crystal; case; method; remark; internuclear distance of the molybdenum-hydrogen bond [angstrom]; shortest Mo–Mo bond [angstrom]; upper end of the Mo–Mo bond-length range [angstrom]; substrate–adsorbate bond distance d(Mo–C) [angstrom]; substrate–adsorbate bond distance d(Mo–Si) [angstrom]
uncovered (110) face of molybdenum; "surface Mo atom (bonded to H and 10 Mo, and to C and Si of the adsorbate; 0.1 Å above the adsorbate-free surface's top heavy atom; one of 2 alike) beside reacted SiMe3Cl (split into C3H9Si (on Mo) and Cl (on Mo)), surface concentration Γ = 0.89 nm⁻²"; r2SCAN+rVV10; other products may be lower; 2.12; 2.69; 3.17; 2.63; 2.73